Calculated properties

With DFT-r2SCAN, we obtain for indium interstitial migration in cubic scandium sesquioxide (Ia-3) (path: the lowest for long-range travel, charge +1) (remark: a rival form or path lies close; not checked against measurements) a migration volume ΔVm = ∂Em/∂P of 9.3 Å³, a strain derivative of the migration barrier for biaxial strain in the (001) plane (tensile positive), minimum over orientations of -124 meV/%, a rate of change of the diffusion barrier with equibiaxial tensile strain in the (001) plane, highest value over orientations of -109 meV/%, a minimum strain derivative of the migration barrier over orientations, uniaxial stress along [110] (tensile strain positive) of -90 meV/% and a max. dE_m/dε over orientations (uniaxial stress ∥ [110], tensile ε > 0) of -4 meV/%.

With DFT-PBEsol, we obtain for S migration by the interstitial mechanism in wurtzite ZnO (P63mc) (path: the lowest for long-range travel within one plane, charge +2) (remark: a rival form or path lies close; not checked against measurements) a migration volume ΔVm = ∂Em/∂P of -5.8 Å³, a strain derivative of the migration barrier for biaxial strain in the (001) plane (tensile positive) of 86 meV/%, a minimum strain derivative of the migration barrier over orientations, uniaxial stress along [100] (tensile strain positive) of 6 meV/% and a max. dE_m/dε over orientations (uniaxial stress ∥ [100], tensile ε > 0) of 47 meV/%.

Calculations on Ta migration by the vacancy mechanism in Au (Fm-3m) (path: the lowest for long-range travel, on Au's site, paired with a vacancy of Au) with DFT-PBEsol (remark: this method missed its lab check) yield a migration volume ΔVm = ∂Em/∂P of 3.1 Å³, a strain derivative of the migration barrier for biaxial strain in the (111) plane (tensile positive), minimum over orientations of -42 meV/%, a rate of change of the diffusion barrier with equibiaxial tensile strain in the (111) plane, highest value over orientations of 0 meV/%, a minimum strain derivative of the migration barrier over orientations, uniaxial stress along [100] (tensile strain positive) of -78 meV/% and a max. dE_m/dε over orientations (uniaxial stress ∥ [100], tensile ε > 0) of 35 meV/%.

With DFT-HSE06, we obtain for zinc interstitial migration in rhombohedral lanthanum aluminium oxide (R-3c) (path: the lowest for long-range travel, charge +2) (remark: rough, as the host's stress is far from linear; not checked against measurements) a migration volume ΔVm = ∂Em/∂P of 3.5 Å³, a strain derivative of the migration barrier for biaxial strain in the (001) plane (tensile positive) of -228 meV/%, a minimum strain derivative of the migration barrier over orientations, uniaxial stress along [100] (tensile strain positive) of -330 meV/% and a max. dE_m/dε over orientations (uniaxial stress ∥ [100], tensile ε > 0) of 90 meV/%.

With DFT-HSE06, we obtain for Al migration by the interstitial mechanism in cubic Y2O3 (Ia-3) (path: the lowest for long-range travel, charge +1) (remark: a rival form or path lies close; not checked against measurements) a migration volume ΔVm = ∂Em/∂P of 6.3 Å³, a strain derivative of the migration barrier for biaxial strain in the (001) plane (tensile positive), minimum over orientations of -99 meV/%, a rate of change of the diffusion barrier with equibiaxial tensile strain in the (001) plane, highest value over orientations of 18 meV/%, a minimum strain derivative of the migration barrier over orientations, uniaxial stress along [110] (tensile strain positive) of -126 meV/% and a max. dE_m/dε over orientations (uniaxial stress ∥ [110], tensile ε > 0) of 47 meV/%.

With DFT-r2SCAN, we obtain for indium interstitial migration in gallium monophosphide (path: the lowest for long-range travel, charge +1) (remark: a rival form or path lies close; not checked against measurements) a migration volume ΔVm = ∂Em/∂P of -0.4 Å³, a strain derivative of the migration barrier for biaxial strain in the (001) plane (tensile positive), minimum over orientations of -7 meV/%, a rate of change of the diffusion barrier with equibiaxial tensile strain in the (001) plane, highest value over orientations of 21 meV/%, a minimum strain derivative of the migration barrier over orientations, uniaxial stress along [110] (tensile strain positive) of -42 meV/% and a max. dE_m/dε over orientations (uniaxial stress ∥ [110], tensile ε > 0) of 51 meV/%.

With RPBE, we obtain for diffusion of the Al_Ag-V_Ag complex in metallic silver (path: the lowest for long-range travel) (remark: a rival form or path lies close; the same calculation in PBEsol missed its lab check) a migration volume ΔVm = ∂Em/∂P of 3.1 Å³, a strain derivative of the migration barrier for biaxial strain in the (111) plane (tensile positive), minimum over orientations of -20 meV/%, a rate of change of the diffusion barrier with equibiaxial tensile strain in the (111) plane, highest value over orientations of -7 meV/%, a minimum strain derivative of the migration barrier over orientations, uniaxial stress along [100] (tensile strain positive) of -38 meV/% and a max. dE_m/dε over orientations (uniaxial stress ∥ [100], tensile ε > 0) of 15 meV/%.

Calculations on diffusion of the Sb_C-V_C complex in diamond (carbon) (path: the lowest for long-range travel, charge -1) with DFT-PBEsol (remark: depends on the cell's size; the same calculation in r2SCAN missed its lab check) yield a migration volume ΔVm = ∂Em/∂P of 5.8 Å³, a strain derivative of the migration barrier for biaxial strain in the (001) plane (tensile positive), minimum over orientations of -479 meV/%, a rate of change of the diffusion barrier with equibiaxial tensile strain in the (001) plane, highest value over orientations of 107 meV/%, a minimum strain derivative of the migration barrier over orientations, uniaxial stress along [110] (tensile strain positive) of -237 meV/% and a max. dE_m/dε over orientations (uniaxial stress ∥ [110], tensile ε > 0) of 332 meV/%.

Calculations on palladium interstitial migration in hexagonal lanthanum sesquioxide (P-3m1) (path: the lowest for long-range travel within one plane, charge 0) with DFT-HSE06 (remark: a rival form or path lies close; not checked against measurements) yield a migration volume ΔVm = ∂Em/∂P of -4.3 Å³, a strain derivative of the migration barrier for biaxial strain in the (001) plane (tensile positive) of 23 meV/%, a minimum strain derivative of the migration barrier over orientations, uniaxial stress along [100] (tensile strain positive) of -15 meV/% and a max. dE_m/dε over orientations (uniaxial stress ∥ [100], tensile ε > 0) of 41 meV/%.

With DFT-PBEsol, we obtain for diffusion of the Ag_Ta-V_Ta complex in elemental tantalum (Im-3m) (path: the lowest for long-range travel) (remark: this method missed its lab check) a migration volume ΔVm = ∂Em/∂P of 1.6 Å³, a strain derivative of the migration barrier for biaxial strain in the (110) plane (tensile positive), minimum over orientations of -59 meV/%, a rate of change of the diffusion barrier with equibiaxial tensile strain in the (110) plane, highest value over orientations of 19 meV/% and a strain coefficient of the migration energy under uniaxial tension along [100] of -6 meV/%.

Calculations on antimony interstitial migration in monoclinic zirconium(IV) oxide (P2_1/c) (path: the lowest for long-range travel within one plane, charge -1) with DFT-HSE06 (remark: a rival form or path lies close; not checked against measurements) yield a migration volume ΔVm = ∂Em/∂P of 7.6 Å³, a strain derivative of the migration barrier for biaxial strain in the (001) plane (tensile positive) of -195 meV/% and a strain coefficient of the migration energy under uniaxial tension along [100] of 12 meV/%.

Calculations on diffusion of the Sn_Ge-V_Ge complex in rutile germanium(IV) oxide (P4_2/mnm) (path: the lowest for long-range travel along one line, charge -4) with DFT-r2SCAN (remark: a rival form or path lies close; not checked against measurements) yield a migration volume ΔVm = ∂Em/∂P of 0.3 Å³, a strain derivative of the migration barrier for biaxial strain in the (001) plane (tensile positive) of -1 meV/%, a minimum strain derivative of the migration barrier over orientations, uniaxial stress along [100] (tensile strain positive) of -118 meV/% and a max. dE_m/dε over orientations (uniaxial stress ∥ [100], tensile ε > 0) of 118 meV/%.

With DFT-r2SCAN, we obtain for diffusion of the Zr_Ta-V_Ta complex in theta-tantalum(III) nitride (path: the lowest for long-range travel) (remark: a rival form or path lies close; not checked against measurements) a migration volume ΔVm = ∂Em/∂P of 3.1 Å³, a strain derivative of the migration barrier for biaxial strain in the (001) plane (tensile positive) of -207 meV/%, a minimum strain derivative of the migration barrier over orientations, uniaxial stress along [100] (tensile strain positive) of -137 meV/% and a max. dE_m/dε over orientations (uniaxial stress ∥ [100], tensile ε > 0) of 40 meV/%.